First-principles data

compound & case & theory & remark & result \\
\hline
am-InGaZnO4 & O atom (bonded to 2 In and 1 Ga; 3.88 Å from the defect) at an O vacancy holding one H (charge +1; as H on metal; the missing O was bonded to 1 Ga and 2 Zn; nearest metals Ga at 1.7 Å, Zn at 2.2 Å, Zn at 2.3 Å, Ga at 3.2 Å and Ga at 3.4 Å) & DFT (r2SCAN) & such values missed their lab check; a learned potential made the glass & ¹⁷O C_Q -4.91 MHz; electric-field-gradient (EFG) asymmetry η 0.70 \\
amorphous HfO2 with an initial OH coverage of 6.7 nm⁻², after substitution of 0.8 OH/nm² by F & reaction OH(surface) + HF(g) → F(surface) + H2O(g), 1.20 nm^2 surface supercell & HSE06//r2SCAN+rVV10 & not checked against measurements; one patch of a glass that a learned potential made & average ΔE of reaction over the coverage range from zero to the present coverage -0.77 eV \\
amorphous InGaZnO_x (In/Ga/Zn molar ratio 3/2/1) & In atom (bonded to 5 O; 3.39 Å from the defect) at an O vacancy holding one H (charge +1; as H on metal; the missing O was bonded to 2 In and 2 Ga; nearest metals Ga at 2.1 Å, In at 2.2 Å, In at 2.2 Å, Ga at 2.4 Å and In at 3.5 Å) & HSE06 on r2SCAN geometries & such values missed their lab check, which had only other elements; a learned potential made the glass & ¹¹⁵In quadrupolar coupling constant C_Q 140 MHz \\
pristine α-Al2O3(0001) & reaction AlCl3* + pyridine(g) → AlCl3(py)* (py = pyridine) at a top Al atom (originally bonded to 3 O), 1.37 nm^2 surface supercell & rev-vdW-DF2//r2SCAN+rVV10 & not checked against measurements; a state may be metastable & energy change on ligand uptake 1.35 eV \\
*CCHCHC → *CCHCC + *H over Mo(110) & - & rev-vdW-DF2 & not checked against measurements & reaction energy with each species adsorbed separately -0.01 eV \\
gaseous Hf(OtBu)4 & - & PBE0-D3(BJ) & - & dipole moment 0.40 D; E(HOMO) -7.34 eV; calculated HOMO-LUMO energy gap 6.98 eV; ZPE correction to the electronic energy 1314.9 kJ/mol; standard absolute molar entropy, 298 K 841 J/(mol K); ω of the strongest IR band (harmonic) 1232 cm-1 \\
[Zn(H2O)6]²⁺ + C5H5N ⇌ [Zn(C5H5N)(H2O)5]²⁺ + H2O in water & ligand, in any protonation state: pyridine & ωB97M-V/SMD//B3LYP-D4 with 12 explicit outer waters plus a DLPNO-CCSD(T) correction found without them & the same calculation in ωB97M-V/SMD missed its lab check; the method's mean absolute error on like measurements is 2.3 log units & binding constant expressed as log10 K at 25 °C 3.6 \\
gas-phase dissociative ionization e⁻ + Ir(MeCp)(C2H4)2 → Ir(MeCp)(C2H4) + C2H4⁺ + 2 e⁻ & - & PBE0-D3(BJ)//ωB97X-D3(BJ) & not checked against measurements & thermochemical threshold at 0 K 12.38 eV \\